With derived from AMSET without the carriers' screening of phonons (r²SCAN's bands fitted to HSE06's, with spin-orbit coupling), and from the phonons' Boltzmann equation (r²SCAN), we obtain for GaAlSb2 in I-42d, no. 122 (temperature: 300) a peak figure of merit with electrons at 900 K for the lattice scaled from 300 K of 0.604.

With derived from AMSET without the carriers' screening of phonons (r²SCAN's bands fitted to HSE06's, with spin-orbit coupling), and from the phonons' Boltzmann equation (r²SCAN+rVV10), we obtain for LaY3S6 in P2_1/m, no. 11 a peak figure of merit with electrons at 900 K for the lattice scaled from 300 K of 0.179.

Calculations on K2SnO3 in Pnma, no. 62 with derived from AMSET without the carriers' screening of phonons (r²SCAN's bands fitted to HSE06's, with spin-orbit coupling), and from the phonons' Boltzmann equation (r²SCAN+rVV10) yield a peak figure of merit with electrons at 900 K for the lattice scaled from 300 K of 0.188.

Calculations on tetrarooseveltite (BiAsO4) with derived from AMSET without the carriers' screening of phonons (r²SCAN's bands fitted to HSE06's, with spin-orbit coupling), and from the phonons' Boltzmann equation (r²SCAN) yield a peak figure of merit with electrons at 900 K for the lattice scaled from 300 K of 0.397.

Calculations on perovskite LaInO3 with derived from AMSET without the carriers' screening of phonons (r²SCAN's bands fitted to HSE06's, with spin-orbit coupling), and from the phonons' Boltzmann equation (r²SCAN) yield a peak figure of merit with electrons at 900 K for the lattice scaled from 300 K of 0.1247.

Calculations on Zn3SeS2 in Cc, no. 9 with derived from AMSET without the carriers' screening of phonons (r²SCAN's bands fitted to HSE06's, with spin-orbit coupling), and from the phonons' Boltzmann equation (r²SCAN) yield a peak figure of merit with electrons at 900 K for the lattice scaled from 300 K of 0.084.

Calculations on Ba3Sn2O7 in I4/mmm with derived from AMSET without the carriers' screening of phonons (r²SCAN's bands fitted to HSE06's, with spin-orbit coupling), and from the phonons' Boltzmann equation (r²SCAN) yield a peak figure of merit with electrons at 900 K for the lattice scaled from 300 K of 0.1.

Calculations on RbYTe2 in P63/mmc with derived from AMSET without the carriers' screening of phonons (r²SCAN's bands fitted to HSE06's, with spin-orbit coupling), and from the phonons' Boltzmann equation (r²SCAN+rVV10) yield a peak figure of merit with electrons at 900 K for the lattice scaled from 300 K of 0.8.